DFT (r2SCAN) run on tetragonal PbCa3F8 (P4/mmm), neutral vacant Ca site (Va(Ca)) (site 2 of 2), 24-atom cell, from the pure elements (remark: doubtful: it includes the strain energy of another functional's geometry) finished: formation energy E_f = 11.77 eV
DFT (PBE) run on monoclinic Au3AgAs4O12 (C2) finished: ρ_calc = 4.612 g/cm^3, mean NN distance = 1.773 angstrom, a = 12.81 angstrom, unit-cell edge length b = 13.84 angstrom, lattice parameter c = 4.876 angstrom, interaxial angle β in the conventional cell = 97.54 °
DFT (PBE) run on rhombohedral AlScLa2O6 (R-3), (11-20) face, 11.2 Å film finished: E_vac − E_CBM = 2.07 eV
PET-OMat-S (machine-learned potential) run on tetragonal Al2CoRu (P4/mmm) finished: formation enthalpy = -0.61 eV atom⁻¹
DFT (PBEsol) run on LaBO3, (010) film, about 8 Å thick finished: E_vac − E_CBM = 2.79 eV
DFT (r2SCAN) run on greenockite (CdS), (11-20) face, 12.6 Å film finished: surface formation energy = 0.43 J/m2
DFT (PBE) run on rhombohedral Sn2KRbO3 (R-3m) finished: Debye temperature from elastic constants = 239.9 K
rev-vdW-DF2 run on tetragonal Mo4Ta (I4/m), (110) face, 5.0 Å film (remark: doubtful: it includes the strain energy of another functional's geometry) finished: surface formation energy = 3.46 J/m2
WC run on Rb3Bi (P63/mmc), (0001) surface, 17.4 Å film finished: E_vac − E_VBM = 1.41 eV
DFT (PBE) run on WRh3 (P63/mmc), (0001) surface, 4.3 Å film finished: electron work function = 4.87 eV
PBE+D3(BJ) run on zinc-blende GaAs (F-43m), (110) surface, 8.0 Å film finished: E_vac − E_VBM = 4.93 eV [experiment: ionisation energy = 5.48 eV (single crystal, (110) face, 1x1 surface)]
PET-OMat-S (machine-learned potential) run on monoclinic Ga5InP3Sb2As (Pm) finished: polycrystalline shear modulus in the Voigt-Reuss-Hill approximation = 35.63 GPa, Hill-averaged Young's modulus = 88.46 GPa, highest Gamma-point phonon wavenumber of the calculated cell = 340.9 cm⁻¹, ΔH_mix relative to InGa5P3As3 (Pm) and InGa5P3Sb3 (Pm) = 2.269 meV atom⁻¹
WC run on hexagonal BaS (P6_3/mmc), (11-20) face, 10.9 Å film finished: theoretical band gap Eg = 1.64 eV [experiment: bulk BaS (rock salt, Fm-3m): band gap = 3.8 eV]
MACE-MPA-0 (machine-learned potential) run on Sc8AlInN10 (P-1) finished: polycrystalline shear wave velocity = 5.474 km s⁻¹, Debye temperature from elastic constants = 802.5 K
DFT (PBEsol) run on rhombohedral GeSb2Te4 (R-3m), Al substitutional on Ge (Al(Ge)), 1 in 4 finished: DOS within ~0.4 eV of EF = 0.458 states/eV per atom
optB86b-vdW run on orthorhombic Sn4CuAg11 (Fmm2), neutral vacant Sn site (Va(Sn)) (site 1 of 2), 32-atom cell, from the pure elements (remark: doubtful: it includes the strain energy of another functional's geometry) finished: formation energy E_f = 1.27 eV
DFT (PBEsol) run on alpha-VSr2O4, (001) face, 18.8 Å film finished: mean NN distance = 2.096 angstrom, height difference between the highest and lowest nuclei in the film = 16.54 angstrom, smallest interatomic separation = 1.891 angstrom
PET-MAD-S 1.6 (machine-learned potential) run on trigonal NbTaC (P3m1), (11-20) face, 4.7 Å film finished: surface formation energy = 3.48 J/m2
HSE06@PBE run on orthorhombic SnO (Pmn2_1), sheet, 2 layers finished: E_vac − E_CBM = 2.95 eV [experiment: SnO (P4/nmm): electron affinity = 3.8 eV (printed film about 4 nm thick, UPS)]
DFT (LDA) run on rhombohedral Al5Mo (R-3c), neutral Mo antisite on the Al site (Mo(Al)) (next to 10 Al and 2 Mo), 48-atom cell, Al-rich (remark: doubtful: it includes the strain energy of another functional's geometry) finished: formation energy E_f = 2.23 eV
DFT (PBEsol) run on monoclinic Al6GaP7 (Cm), neutral vacant P site (Va(P)) (site 1 of 7), 42-atom cell (remark: doubtful) finished: total spin magnetic moment of the cell = 0.497 μB, highest spin magnetic moment among all atomic sites = 0.030 μB
DFT (PBEsol) run on orthorhombic Ga4As3Bi (Pmm2) finished: a = 4.111 angstrom, unit-cell edge length b = 8.244 angstrom, lattice parameter c = 5.829 angstrom
DFT (PBE) run on TaTi3Si4 (Pmmm), neutral Ta vacancy, 32-atom cell finished: average outward displacement of the defect's nearest neighbors = -0.066 angstrom, maximum host-atom displacement = 0.094 angstrom
r2SCAN+rVV10 run on O3-type CrNaS2 (R-3m), neutral vacant S site (Va(S)), 28-atom cell, from the pure elements (remark: doubtful: it includes the strain energy of another functional's geometry) finished: formation energy E_f = 4.01 eV